Calculated properties

M-phase (P21/c) ZrO2 (100) film with 6 layers of metal ions and vacuum on both sides, with 2 adsorbed HF per face in a 28 Å² surface unit cell
functional: LDA on r2SCAN+rVV10 geometries
remark: not checked against measurements; sensitive to the arrangement of H
absolute vacuum-level difference between the two surfaces: 0.00 eV

a free-standing (100) film of 4 cation layers cut from polar orthorhombic (Pca21) HfO2, polar axis c, with 2 H2O taken up on each face per 25 Å² cell
functional: PBEsol on r2SCAN+rVV10 geometries
remark: not checked against measurements; sensitive to the arrangement of H
absolute vacuum-level difference between the two surfaces: 0.00 eV

freestanding (112)-oriented tetragonal Hf0.5Zr0.5O2 (P42/nmc) thin film with a thickness of 8 cation layers, cations ordered in alternating Hf and Zr planes, 4 H2O added to each face of the 37 Å² surface cell, Miller indices for a 3.6 × 3.6 × 5.2 Å cell
functional: r2SCAN+rVV10
remark: not checked against measurements; it may have no barrier to the lower form; sensitive to the arrangement of H; only metastable
absolute vacuum-level difference between the two surfaces: 0.00 eV